amorphous In-Ga-Zn oxide (In:Ga:Zn = 3:1:1), O atom (neighbours Ga at 1.79 Å (which has 4 O), In at 2.06 Å (4 O), Zn at 2.08 Å (5 O); 3.28 Å from the defect) at an O vacancy holding one H (charge -1; as H on metal; the missing O was bonded to 3 In and 1 Ga; nearest metals Ga at 1.6 Å, In at 1.8 Å, In at 2.3 Å, In at 2.7 Å and In at 3.4 Å)
functional: LAK ΔSCF on r²SCAN geometries
remark: not checked against measurements; a learned potential made the glass; metals trap two of the electrons, and in HSE06 such forms are almost never as stable as charge +1; without the cell's charged background, about 0.2 eV higher per unit of positive charge
oxygen 1s core-level binding energy minus its mean value in the film without defects: -0.09 eV

SiO2/GaN(1-100), O atom (bonded to 1 H at 0.97 Å, 1 Si at 1.71 Å and 1 Ga at 2.00 Å; 1.7 Å from the defect's centre; 0.9 Å into the amorphous SiO2 from the interface) at a Ga dangling bond (backed by three N) with added H (charge +2; 0.3 Å into the amorphous SiO2 from the interface) in a stack
functional: PBEsol ΔSCF on HSE06 geometries
remark: atoms' shifts narrowly missed their lab check; one small model of the interface; the passivant doesn't stay bonded at the defect; a bond of the stack has broken; the defect has rebonded away from its first site
ΔEB(O 1s) relative to the same atom in the defect-free system: 4.13 eV
initial-state component of the O 1s CLS vs. the same atom in the defect-free cell: 3.64 eV
final-state term of ΔEB(O 1s) relative to the same atom in the defect-free model: 0.49 eV

Ga-Zn-O in the amorphous phase (Ga:Zn at. ratio 2:1), O atom (neighbours Ga at 1.81 Å (which has 4 O), Ga at 1.87 Å (4 O), Ga at 1.92 Å (5 O)), defect-free, quenched sample 7
functional: HSE06 ΔSCF on r²SCAN geometries
remark: not checked against measurements; a learned potential made the glass
oxygen 1s core-level binding energy minus its mean value in the film without defects: -0.05 eV

In-Zn-O in the amorphous phase (In:Zn at. ratio 1:5), O atom (of a hydroxyl; neighbours Zn at 1.98 Å (which has 4 O), Zn at 2.01 Å (5 O), Zn at 2.14 Å (5 O); H at 0.968 Å; 0.97 Å from the defect) at interstitial H (charge -1; as a hydroxyl; nearest metals Zn at 2.2 Å, Zn at 2.3 Å, Zn at 2.4 Å, Zn at 2.4 Å and Zn at 2.5 Å)
functional: LAK ΔSCF on r²SCAN geometries
remark: a learned potential made the glass; metals trap two of the electrons, and in HSE06 such forms are almost never as stable as charge +1; includes a lasting rearrangement of the glass; without the cell's charged background, about 0.2 eV higher per unit of positive charge
oxygen 1s core-level binding energy minus its mean value in the film without defects: 1.11 eV

amorphous InGaZnO4 capped with amorphous Al2O3, O atom (bonded to 3 Al at 1.74 to 1.90 Å; 2.5 Å from the defect's centre; 5.1 Å into the amorphous Al2O3 from the interface) at an O vacancy (charge 0; 5.1 Å into the amorphous Al2O3 from the interface) in a stack
functional: r²SCAN ΔSCF on HSE06 geometries
remark: atoms' shifts narrowly missed their lab check; one small model of the interface
core-level shift (CLS) of O 1s from its mean binding energy inside the pristine (defect-free) amorphous Al2O3: -0.57 eV

amorphous 1:3:6 indium-gallium-zinc oxide, O atom (neighbours Zn at 1.86 Å (which has 3 O), Ga at 1.86 Å (4 O), Zn at 1.95 Å (4 O); 2.97 Å from the defect) at an O vacancy holding one H (charge +1; as H on metal; the missing O was bonded to 4 Zn; nearest metals Zn at 1.8 Å, Zn at 2.1 Å, Zn at 2.7 Å, Zn at 2.8 Å and Ga at 3.5 Å)
functional: r²SCAN ΔSCF
remark: not checked against measurements; a learned potential made the glass; without the cell's charged background, about 0.2 eV higher per unit of positive charge
oxygen 1s core-level binding energy minus its mean value in the film without defects: 0.24 eV

In-Ga-O in the amorphous phase (In:Ga at. ratio 1:5), O atom (neighbours Ga at 1.84 Å (which has 4 O), Ga at 1.86 Å (4 O), In at 2.15 Å (5 O)), defect-free, quenched sample 6
functional: HSE06 ΔSCF on r²SCAN geometries
remark: not checked against measurements; a learned potential made the glass
oxygen 1s core-level binding energy minus its mean value in the film without defects: 0.27 eV

α-alumina, Al-site Zn complexed with Al-site Si, charge 0, atom: O with 1 Si at 1.82 Å, 2 Al at 1.84 to 1.88 Å and 1 Zn at 2.25 Å, 1.8 Å from the defect
functional: r²SCAN ΔSCF
remark: such values missed their lab check
binding-energy shift of the O 1s photoemission peak from its position in the defect-free material: -0.04 eV
initial-state O 1s binding-energy shift with respect to the pristine crystal: 0.09 eV
final-state relaxation contribution to the O 1s BE shift from the perfect-lattice value: -0.13 eV

Ge(100)-(2×1):H,OH with one of each on every dimer and all OH along the same edge of the row, O atom (in C9H21O3Ti; bonded to C and Ti; one of 3 alike) of the adsorbed product of the step O-H* + Ti(OiPr)4 → O-Ti(OiPr)3* + iPrOH, coverage 0.78 per nm²
functional: PBEsol ΔSCF on r²SCAN+rVV10 geometries
remark: not checked against measurements; the product may have lower forms
core-electron binding-energy shift of O 1s relative to O bonded to C and Ti in Ti(OiPr)4 vapour: -0.52 eV

In-Ga-O in the amorphous phase (In:Ga at. ratio 1:2), O atom (neighbours Ga at 1.87 Å (which has 4 O), Ga at 1.88 Å (4 O), Ga at 1.91 Å (4 O)), defect-free, quenched sample 5
functional: LAK ΔSCF on r²SCAN geometries
remark: not checked against measurements; a learned potential made the glass
oxygen 1s core-level binding energy minus its mean value in the film without defects: 0.63 eV

silanol-terminated SiO2 (α-cristobalite, (101) face) with 4.9 single ≡Si–OH sites per nm², O atom (in H3O2Si; bonded to H and O; accepting an H bond from O, donating an H bond to O) of the adsorbed product of the step O-SiH3* + H2O2 → O-SiH2(OOH)* + H2 (earlier: SiH3(NiPr2) binds at O-H and loses NiPr2 as HNiPr2), coverage 0.61 per nm²
functional: PBEsol ΔSCF on r²SCAN+rVV10 geometries
remark: not checked against measurements; the product may have lower forms; less sure, as electrons probably drifted into a level that the hole pulls down
ΔBE(O 1s) vs. O bonded to H and O in H2O2(g): -1.47 eV

amorphous In3GaZn2O8 capped with amorphous HfO2, O atom (bonded to 2 Hf at 2.03 to 2.04 Å and 1 Zn at 2.07 Å; 2.4 Å from the defect's centre; 1.5 Å into the amorphous HfO2 from the interface) at an O vacancy with added NH (charge 0; 0.1 Å into the amorphous In3GaZn2O8 from the interface) in a stack
functional: HSE06 ΔSCF
remark: atoms' shifts narrowly missed their lab check; one small model of the interface; a lower structure may be missing
ΔEB(O 1s) relative to the same atom in the defect-free system: -0.06 eV

In-Ga-O in the amorphous phase (In:Ga at. ratio 2:1), O atom (of a hydroxyl; neighbours In at 2.22 Å (which has 5 O), Ga at 2.22 Å (6 O), In at 2.43 Å (6 O); H at 0.971 Å; 0.97 Å from the defect) at interstitial H (charge +1; as a hydroxyl; nearest metals In at 2.6 Å, Ga at 2.6 Å, In at 2.7 Å, In at 2.8 Å and In at 3.5 Å)
functional: HSE06 ΔSCF on r²SCAN geometries
remark: a learned potential made the glass; without the cell's charged background, about 0.2 eV higher per unit of positive charge
oxygen 1s core-level binding energy minus its mean value in the film without defects: 1.63 eV

clean anatase TiO2(101), O atom (bonded to H and O, and to Ti of the surface; donating an H bond to O) of intact adsorbed H2O2, coverage 0.86 per nm²
functional: HSE06 ΔSCF on r²SCAN+rVV10 geometries
remark: not checked against measurements; less sure, as electrons probably drifted into a level that the hole pulls down
ΔBE(O 1s) vs. O bonded to H and O in H2O2(g): -0.91 eV

amorphous 2:3:1 indium-gallium-zinc oxide, O atom (neighbours Ga at 1.87 Å (which has 4 O), Ga at 1.87 Å (4 O), Ga at 1.92 Å (4 O)), defect-free, quenched sample 8
functional: r²SCAN ΔSCF
remark: not checked against measurements; a learned potential made the glass
oxygen 1s core-level binding energy minus its mean value in the film without defects: 0.67 eV

amorphous In-Ga-Zn oxide (In:Ga:Zn = 2:1:3), O atom (neighbours Zn at 1.88 Å (which has 4 O), Zn at 1.90 Å (4 O), In at 2.15 Å (5 O); 3.49 Å from the defect) at an O vacancy holding one H (charge -1; as H on metal; the missing O was bonded to 3 In and 1 Zn; nearest metals In at 2.0 Å, Zn at 2.4 Å, In at 2.4 Å, In at 2.5 Å and Zn at 2.9 Å)
functional: HSE06 ΔSCF on r²SCAN geometries
remark: not checked against measurements; a learned potential made the glass; metals trap two of the electrons, and in HSE06 such forms are almost never as stable as charge +1; includes a lasting rearrangement of the glass; without the cell's charged background, about 0.2 eV higher per unit of positive charge
oxygen 1s core-level binding energy minus its mean value in the film without defects: -0.45 eV

hydroxylated monoclinic HfO2 (-111) facet with 2.3 terminal OH and 2.3 μ-OH groups per nm², O atom (in C3H8AlO2; bonded to C and Al, and to Hf of the surface) of the adsorbed product of the step O-AlMe(OiPr)* + H2O → O-Al(OH)(OiPr)* + CH4 (earlier: AlMe2(OiPr) monomer binds at O-H and loses Me as CH4), coverage 0.76 per nm²
functional: r²SCAN ΔSCF on r²SCAN+rVV10 geometries
remark: not checked against measurements; the product may have lower forms
ΔEB(O 1s) relative to gas-phase Al(CH3)2(OiPr) (O bonded to C and Al): -0.04 eV
initial-state part of the O 1s shift (relative to O bonded to C and Al in gaseous AlMe2(OiPr)): 1.18 eV
final-state (screening) part of the O 1s shift (relative to O bonded to C and Al in gaseous AlMe2(OiPr)): -1.22 eV

bare (110)-oriented copper surface, O atom (in C6H5CoO; bonded to C) of the adsorbed product of the step CoCp(CO)2 → Co(C5H5)(CO)* + CO*, coverage 0.93 per nm²
functional: RPBE ΔSCF on r²SCAN+rVV10 geometries
remark: not checked against measurements; the product may have lower forms
ΔEB(O 1s) + Φ(adsorbate-free surface), relative to gaseous (C5H5)Co(CO)2, O bonded to C: -3.40 eV

amorphous Ga2O3, O atom (neighbours Ga at 1.90 Å (which has 4 O), Ga at 1.94 Å (4 O), Ga at 1.98 Å (5 O); 1.47 Å from the defect) at an O vacancy (charge +2; the missing O was bonded to 4 Ga; nearest metals Ga at 2.1 Å, Ga at 2.1 Å, Ga at 2.3 Å, Ga at 2.4 Å and Ga at 3.1 Å)
functional: LAK ΔSCF on r²SCAN geometries
remark: not checked against measurements; a learned potential made the glass; without the cell's charged background, about 0.2 eV higher per unit of positive charge
oxygen 1s core-level binding energy minus its mean value in the film without defects: 0.64 eV

hydroxyl-terminated hexagonal La2O3(0001) with a surface OH density of 10.0 nm⁻², surface O atom (bonded to 2 H and La; donating an H bond to O; 0.7 Å above the adsorbate-free surface's top heavy atom) beside reacted SiHCl3 (split into Cl2HSi (on O) and Cl (on La)), coverage 0.83 per nm²
functional: PBEsol ΔSCF on r²SCAN+rVV10 geometries
remark: its lab check passed, but had no case like this; one of several forms of this termination; the surface is metastable, as it has a lower form; the substrate's O line converged slowly; other products may be lower; a little less sure, as it converged slowly
oxygen 1s core-electron binding energy shift (ΔCEBE) from the same level in the substrate: 3.71 eV

In-Zn-O in the amorphous phase (In:Zn at. ratio 2:1), O atom (neighbours Zn at 2.06 Å (which has 4 O), In at 2.14 Å (6 O), In at 2.28 Å (6 O), In at 2.28 Å (6 O); 2.49 Å from the defect) at interstitial H (charge -1; as H on metal; nearest metals Zn at 1.7 Å, In at 1.9 Å, In at 2.7 Å, In at 3.1 Å and In at 3.2 Å)
functional: r²SCAN ΔSCF
remark: not checked against measurements; a learned potential made the glass; usually not the lowest form at this charge; without the cell's charged background, about 0.2 eV higher per unit of positive charge
oxygen 1s core-level binding energy minus its mean value in the film without defects: -0.71 eV

4H-SiC (space group P63mc), Sc on Si's site next to interstitial O, 4H polytype, charge -1, on the Si site with 4 C at 1.88 to 1.89 Å and the C site with 4 Si at 1.89 Å, atom: O with 1 C at 1.41 Å, 1 Si at 1.61 Å and 1 Sc at 2.00 Å, part of the defect
functional: HSE06 ΔSCF on r²SCAN geometries
remark: such values missed their lab check
O 1s core-level shift with respect to O_C in the +2 charge state: -2.49 eV

GeO2/Ge(001) interface, O atom (bonded to 2 Ge at 1.74 to 1.80 Å with an angle of 167°; 1.8 Å from the defect's centre; 0.5 Å into the Ge from the interface) at a Ge dangling bond (backed by two Ge and one O) (charge -1; 0.3 Å into the Ge from the interface) in a stack
functional: HSE06 ΔSCF
remark: atoms' shifts narrowly missed their lab check; one small model of the interface
ΔEB(O 1s) relative to the same atom in the defect-free system: -0.80 eV

amorphous-phase In2O3, O atom (neighbours In at 2.13 Å (which has 6 O), In at 2.19 Å (6 O), In at 2.25 Å (6 O), In at 2.28 Å (6 O)), defect-free, quenched sample 7
functional: HSE06 ΔSCF on r²SCAN geometries
remark: not checked against measurements; a learned potential made the glass
oxygen 1s core-level binding energy minus its mean value in the film without defects: -0.32 eV